wurtzite CdS (P63mc), Na on Cd's site, with the pure elements as reservoirs; r²SCAN+rVV10 with HSE06 band edges (remark: not checked against measurements); formation energy with Fermi level in mid gap 0.24 eV; most stable charge with Fermi level in mid gap -1 e
the aqueous cleavage of the Si-N bond of Si(NH2)F2-NHSiH3 (a cluster model of silicon nitride) by F⁻, 3 further explicit waters, etchant at 1 mol/L, associative path; DLPNO-CCSD(T)/CBS//B3LYP-D4 plus ωB97M-V/SMD solvation (remark: this method missed its lab check; ωB97M-V's Si-N barriers are far below those from measured etch rates); Gibbs energy barrier at 25 °C (largest rise from the reactants or any minimum reached first, even off the path) 68.0 kJ/mol; log10 of the Eyring rate per bond in s⁻¹ (25 °C, 1 mol/L of etchant) 0.9
amorphous La2Si2O7, reaction La-O + H2O → La-OH + H-O of one molecule with one La-O bond, at one 2.43 Å bond picked as typical, with the attacked La bonded to 8 O, and the leaving O to 1 Si and 2 La at angles of 108° and 157° to the bond; rev-vdW-DF2 on r²SCAN+rVV10 geometries (remark: not checked against measurements; a learned potential made the glass; other bonds change too; the search is unsure in glasses with a metal); energy of the molecule beside the bond before it reacts (relative to the free gas and the empty glass) 0.20 eV
a-InGaZnO$_4$ (cooling rate 270 K/ps), Ga atom (neighbours O at 1.79, 1.85 and 1.88 Å; H at 1.58 Å; nearest metal Zn at 2.93 Å; 1.58 Å from the defect) at an O vacancy holding one H (charge -1; as H on metal; the missing O was bonded to 2 In and 2 Ga; nearest metals Ga at 2.1 Å, In at 2.4 Å, Ga at 2.4 Å, In at 2.8 Å and In at 3.2 Å); HSE06 ΔSCF on r²SCAN geometries (remark: not checked against measurements; a learned potential made the glass; it may ionize in a larger cell; metals trap two of the electrons, and in HSE06 such forms are almost never as stable as charge +1; includes a lasting rearrangement of the glass; without the cell's charged background, about 0.2 eV higher per unit of positive charge); core-level Ga 2p binding-energy shift (relative to its element's mean in the defect-free film) -0.81 eV
monoclinic hafnium dioxide, $\mathrm{Co_{i}}$ center, charge +1, spin 1, about Ci symmetry, nucleus: O with 4 Hf at 2.17 to 2.27 Å, 2.61 Å from the atom with the most spin, mean of 2 alike; DD-PBE0 on HSE06 geometries; isotropic ¹⁷O hyperfine coupling a -6.84 MHz; axial ¹⁷O hyperfine coupling b (A∥ = a + 2b) -1.83 MHz; quadrupole coupling eQVzz/h of ¹⁷O 1.13 MHz; net spin on the atom (in its Voronoi cell) 0.016 electrons
gaseous CrF3, name: chromium trifluoride; ωB97M-V//ωB97X-D3(BJ); Cr 3d share of the orbital emptied by vertical ionization 77 %; F 2p share of the orbital emptied by vertical ionization 10 %; Cr 4s share of the orbital emptied by vertical ionization 8 %; share of the orbital emptied by vertical ionization that lies outside the free atoms' occupied shells 4 %; root-mean-square radius of the orbital emptied by vertical ionization 1.0 Å
freestanding ZrO$_2$ membrane with (001) faces and 6 cation layers, derived from the monoclinic P21/c polymorph, bare; r²SCAN+rVV10 (remark: not checked against measurements); effective coordination number in cation layer 1 (counted from the surface, mean of both faces) 4.8; effective coordination number in cation layer 2 (counted from the surface, mean of both faces) 6.2; effective coordination number in cation layer 3 (counted from the surface, mean of both faces) 6.5
amorphous In-Ga-Zn oxide (In:Ga:Zn = 2:1:1), Zn atom (bonded to 4 O and 1 H; to 4 O without the defect; 1.86 Å from the defect) at interstitial H (charge -1; as H on metal; nearest metals In at 1.8 Å, Zn at 1.9 Å, Zn at 1.9 Å, Zn at 2.3 Å and Ga at 3.2 Å); r2SCAN (remark: such values missed their lab check; a learned potential made the glass; usually not the lowest form at this charge); quadrupole coupling C_Q of ⁶⁷Zn -13.8 MHz; field-gradient asymmetry η 0.74
neutral Cu atom interacting with a neutral Sb atom in vacuum, lowest electronic state found; scalar-relativistic r²SCAN; highest occupied orbital energy (1.3 Å apart) -5.24 eV; highest occupied orbital energy (1.4 Å apart) -5.48 eV; highest occupied orbital energy (1.5 Å apart) -5.65 eV; highest occupied orbital energy (1.6 Å apart) -5.56 eV; highest occupied orbital energy (1.8 Å apart) -5.36 eV; highest occupied orbital energy (2 Å apart) -5.25 eV
neutral Na atom interacting with a neutral W atom in vacuum, lowest electronic state found, the interaction energy over the bare nuclei's repulsion; scalar-relativistic r²SCAN (remark: not checked against measurements; lacks spin-orbit coupling, which matters here); screening function (2.6 Å apart) -0.000143
gas-phase dissociation RhCp(CO)(NMe3)⁺ → Rh(CO)(NMe3)⁺ + Cp; ωB97M-V//ωB97X-D3(BJ) (remark: not checked against measurements; a ground state's spin is unsure); dissociation energy at 0 K 3.44 eV
Cl adatom on clean Pt(111), coverage 0.94 per nm²; RPA@PBEsol//r²SCAN+rVV10 (remark: not checked against measurements); adsorption energy (negative if bound) -2.45 eV
gas-phase reaction GeCl3(iPr-amd) → GeCl3 + iPr-amd, iPr-amd: N,N'-diisopropylacetamidinato; a collision-limit estimate on CCSD(T)//PBE0-D3(BJ) (remark: not checked against measurements); log10 of an upper bound on the high-pressure rate constant in s⁻¹ (200 °C) -15.7; log10 of an upper bound on the high-pressure rate constant in s⁻¹ (300 °C) -9.3; log10 of an upper bound on the high-pressure rate constant in s⁻¹ (400 °C) -4.8
WS2, recoiling S atom, 2H polytype, bonded to 3 W, 150-atom cell at 0 K, at r2SCAN+rVV10's lattice, kicked about 3° off the line of one of its bonds, away from that neighbour, 98° from pointing at a bonded neighbour, 133° from the c axis, on a line that passes 0.3 Å from the S atom 4.8 Å ahead; r²SCAN molecular dynamics (remark: not checked against measurements; from the kinematics of one head-on collision with a free atom); minimum H ion energy to give the threshold recoil (for any lasting damage) 80.5 eV; minimum He ion energy to give the threshold recoil (for any lasting damage) 24.1 eV; minimum B ion energy to give the threshold recoil (for any lasting damage) 12.6 eV; minimum F ion energy to give the threshold recoil (for any lasting damage) 10.2 eV; minimum Ar ion energy to give the threshold recoil (for any lasting damage) 9.64 eV; minimum As ion energy to give the threshold recoil (for any lasting damage) 11.3 eV
N$_2$O on clean NiSi(010) (Pnma setting, b the shortest axis), coverage 0.89 per nm², intact; rev-vdW-DF2 (remark: not checked against measurements; may include a relaxation of the slab itself; the thin slab distorts; the surface is metastable, as it has a lower form; at best metastable, as a reacted form is lower in r2SCAN+rVV10; a bond of the surface opens); adsorption energy (negative if bound) -1.60 eV
gas-phase dissociative ionization e⁻ + TiCpH2 → TiCpH + H⁺ + 2 e⁻; ωB97M-V//ωB97X-D3(BJ) (remark: not checked against measurements); thermochemical threshold energy at 0 K 15.87 eV